Task: estimate the r2SCAN result for U4PSe3 in P2/m.
Answer: occupied Se 4p band centre relative to EF -4.75 eV

Q: What does r2SCAN give for Cu8SnS8 in P-4m2?
A: The occupied S 3p band centre relative to EF is -3.94 eV.

Task: estimate the r2SCAN result for NaCl-type YbAs.
Answer: occupied As 4p band centre relative to EF -1.59 eV

Q: What does r²SCAN+rVV10 give for SrSbAs in P21/m?
A: The occupied As 4p band centre relative to EF is -2.23 eV.

Q: What does r²SCAN+rVV10 give for AuSnS2 in R-3m?
A: The occupied S 3p band centre relative to EF is -4.25 eV.

Task: estimate the r2SCAN result for Cu2GaTe2S in Cc.
Answer: occupied Te 5s band centre relative to EF -11.44 eV, number of electrons in occupied 5p states per Te atom 4.4, occupied Te 5p band centre relative to EF -2.96 eV, number of electrons in occupied 3p states per S atom 4.8 and occupied S 3p band centre relative to EF -3.92 eV

Q: What does r2SCAN give for ScFeBC in P4/nmm?
A: The occupied C 2p band centre relative to EF is -3.17 eV.

Q: What does r²SCAN+rVV10 give for Ca2GaBi2 in Cmc21?
A: The occupied Bi 6p band centre relative to EF is -2.79 eV.

Q: What does r²SCAN+rVV10 give for MgIn2Bi in P4/mmm?
A: The occupied Bi 6p band centre relative to EF is -2.80 eV.

Task: estimate the r²SCAN+rVV10 result for Ac2GeTe in R-3m.
Answer: occupied Ge 4p band centre relative to EF -0.71 eV, number of electrons in occupied 5s states per Te atom 1.6, occupied Te 5s band centre relative to EF -11.11 eV, number of electrons in occupied 5p states per Te atom 4.5 and occupied Te 5p band centre relative to EF -2.90 eV

Q: What does r²SCAN+rVV10 give for LaPTe in Pnma?
A: The occupied Te 5s band centre relative to EF is -10.63 eV, the number of electrons in occupied 5p states per Te atom is 4.4 and the occupied Te 5p band centre relative to EF is -2.25 eV.

Q: What does r²SCAN+rVV10 give for B1 CeAs?
A: The occupied As 4p band centre relative to EF is -2.09 eV.

Q: What does r²SCAN+rVV10 give for CaIn5Bi2 in Pbam?
A: The occupied Bi 6p band centre relative to EF is -2.76 eV.

Q: What does r²SCAN+rVV10 give for BaAg2AlTe4 in I-42m?
A: The occupied Te 5s band centre relative to EF is -10.87 eV, the number of electrons in occupied 5p states per Te atom is 4.7 and the occupied Te 5p band centre relative to EF is -2.27 eV.

Task: estimate the r²SCAN+rVV10 result for Cs2TlBi2 in C2/c.
Answer: occupied Bi 6s band centre relative to EF -10.27 eV, number of electrons in occupied 6p states per Bi atom 3.7 and occupied Bi 6p band centre relative to EF -1.42 eV

Q: What does r²SCAN+rVV10 give for Y2BiSb in I41/amd?
A: The occupied Sb 5s band centre relative to EF is -9.23 eV, the number of electrons in occupied 5p states per Sb atom is 3.9 and the occupied Sb 5p band centre relative to EF is -2.36 eV.